First-principles data

hybrid DFT (HSE06) run on substitutional Ga on an Hf site near the amorphous HfO2/amorphous InGa3Zn2O8 interface, site in the amorphous HfO2 film, 0.5 Å off interface 1, CN = 6 (O) (remark: one site in one model; this method missed its lab check) finished: isotropic O-17 hyperfine coupling of the atom with the most spin (charge state 0) = -45.0 MHz